DD-RSH-CAM predicts that PdSeO4 (space group C2/c) (uniaxial [100] strain of +2.4%) has a theoretical minimum direct band gap of 5.668 eV.
MS2 predicts that KVCl6 (space group F-43m) has a theoretical minimum direct band gap of 1.173 eV.
hybrid DFT (HSE06) gives Mg2Cd3S5 (space group Imm2) a theoretical minimum direct band gap of 2.779 eV.
DFT-PBEsol gives Zn2SeTe (space group P-4m2) (uniaxial [001] strain of +1%) a theoretical minimum direct band gap of 0.880 eV. In the lab, unstrained ZnSe0.5Te0.5 (alloy, F-43m) shows a band gap of 2.12 eV.
DD-RSH-CAM gives AgScS2 (space group P3m1) (in the AgAlS2 lattice) a theoretical minimum direct band gap of 2.369 eV.
DD-r2SCANH gives Cs2HgPbSe4 (space group I-4) a theoretical minimum direct band gap of 1.451 eV.
DFT (r2SCAN) predicts that CaS (space group P6_3/mmc) (uniaxial [11-20] strain of -0.5%) has a theoretical minimum direct band gap of 3.232 eV. In the lab, unstrained CaS (Fm-3m) shows a smallest direct gap of 5.3 eV.
hybrid DFT (HSE06) predicts that Cu2CdGeTe4 (space group I-42m) (-0.8% uniaxial strain along [001]) has a theoretical minimum direct band gap of 0.743 eV, an energy relative to the unstrained structure of 0.217 meV atom⁻¹ and an axial stress under uniaxial loading (tensile positive) of -0.300 GPa.